Q: What does harmonic transition-state theory on RPBE//rev-vdW-DF2 give for CH3C(O)CCCH2* dissociation to CH3CCCCH2* + O* over the Ru/Si-terminated CsCl-type RuSi(110) slab?
A: The 200 °C forward rate constant, log10(k/s⁻¹) is 0.8, the 300 °C forward rate constant, log10(k/s⁻¹) is 3.0, the 400 °C forward rate constant, log10(k/s⁻¹) is 4.5 and the log10 of the reverse rate coefficient in s⁻¹ per surface site at 300 °C, for unit coverages of the reacting species is 9.6.

Task: estimate the r2SCAN result for an O atom (bonded to 2 Ga and 1 Zn; 2.68 Å from the defect) at an O vacancy (charge +2; the missing O was bonded to 2 Ga and 1 Zn; nearest metals Ga at 1.6 Å, Zn at 1.9 Å, Zn at 2.5 Å, Ga at 2.8 Å and Zn at 3.1 Å) in amorphous-phase InGaZnO4 (remark: not checked against measurements; a learned potential made the glass; includes a lasting rearrangement of the glass; without the cell's charged background, about 0.2 eV higher per unit of positive charge; with the core hole its sign may differ).
Answer: ΔEB(O 1s, initial state) with respect to the pristine-film O average 0.11 eV and initial-state O 1s core-level binding energy shift relative to the same atom in the defect-free structure 0.25 eV